Q: What does RPBE//rev-vdW-DF2 give for the reaction 1/2 ZrSi2(s) + SiH2Cl2(g) → 2 Si(s) + 1/2 ZrCl4(g) + H2(g) (remark: this method missed its lab check, putting depositions too far uphill)?
A: The reaction energy (electronic) is -0.38 eV, the free energy change of the reaction at 200 °C, 1 bar of each gas is -0.63 eV, the free energy change of the reaction at 300 °C, 1 bar of each gas is -0.67 eV and the free energy change of the reaction at 400 °C, 1 bar of each gas is -0.72 eV.

Q: What does r2SCAN + Kubo-Greenwood on PBEsol geometries give for copper atoms randomly occupying titanium lattice sites in cubic titanium(III) nitride [Fm$\bar{3}$m] (Ti-site fraction 6%, overall site fraction 2.9/100, no phonons, direction-averaged)?
A: The electrical resistivity in the T → 0 limit is 22.2 μΩ·cm and the ρ$_{res}$/c (c = defect concentration) is 7.7 μΩ cm per % of sites.